Computed values

Task: estimate the r²SCANh result for monoclinic TlReO<sub>3</sub> (C2/c, monoclinic).
Answer: formation energy -1.41 eV per atom

Q: What does r2SCAN meta-GGA give for monoclinic MnAl<sub>2</sub>O<sub>5</sub> (C2/c, monoclinic)?
A: The net magnetic moment is 0.00 μB per atom.

Task: estimate the r2SCAN meta-GGA result for cubic BeCo<sub>2</sub>O<sub>4</sub> (Fd-3m, cubic).
Answer: calculated band gap 1.78 eV

Q: What does r2SCAN meta-GGA give for a monoclinic Na<sub>2</sub>SnSe<sub>2</sub>(100) slab (P2/c, monoclinic)?
A: The ionization potential is 3.88 eV.

Q: What does G₀W₀@r²SCAN give for tetragonal BaSrBe<sub>4</sub>N<sub>4</sub> (P4/nbm, tetragonal)?
A: The calculated band gap by G0W0 is 3.11 eV.

Q: What does HSE06 hybrid DFT give for monoclinic Y(O<sub>2</sub>)(OH)·3H<sub>2</sub>O (P2<sub>1</sub>/m, monoclinic)?
A: The calculated least direct gap is 5.86 eV.

Task: estimate the r²SCAN+rVV10 result for MgTaN2 (I41/amd).
Answer: volume 10.1 Å³ per atom

Task: estimate the r2SCAN meta-GGA result for a cubic MnGa<sub>4</sub>(211) slab (Im-3m, cubic).
Answer: work function 4.36 eV

Task: estimate the r²SCAN+rVV10 result for K2S2 (Cmce).
Answer: volume 30.8 Å³ per atom

Q: What does r2SCAN meta-GGA give for monoclinic Ca<sub>5</sub>EuMn<sub>2</sub>N<sub>6</sub> (Pm, monoclinic)?
A: The density is 4.02 g/cm³, the energy above competing phases is 20 meV/atom, the cohesive energy is 4.44 eV/atom and the states at Fermi level is 0.26 per eV per atom.

Task: estimate the r2SCAN meta-GGA result for γ′-vanadia.
Answer: bulk modulus 30 GPa
Experimentally, V2O5 (Pmmn) has a bulk modulus of 50 GPa.

Task: estimate the r2SCAN meta-GGA result for Cu2ZnSnSe2S2 (Fmm2).
Answer: bulk modulus 70 GPa

Task: estimate the G₀W₀@r²SCAN (with r²SCAN's spin-orbit coupling added) result for Mg6SnO8 (Fm-3m).
Answer: calculated least direct gap by G0W0 with spin-orbit coupling 6.84 eV and calculated excess of the least direct gap over the band gap by G0W0 with spin-orbit coupling 0.00 eV

Q: What does r2SCAN meta-GGA give for the (0001) surface of Zr4Hg2C3 (P-3m1)?
A: The work function is 3.96 eV.

Task: estimate the r2SCAN meta-GGA result for tetragonal Pt<sub>2</sub>CoGa (I4/mmm, tetragonal).
Answer: density 15.44 g/cm³, energy above competing phases 2 meV/atom, cohesive energy 5.18 eV/atom and states at Fermi level 0.25 per eV per atom

Task: estimate the r²SCAN+rVV10 result for monoclinic LiSr<sub>3</sub>AlSb<sub>2</sub>Se<sub>2</sub> (P2/m, monoclinic).
Answer: density 4.47 g/cm³, energy above competing phases 5 meV/atom and cohesive energy 3.96 eV/atom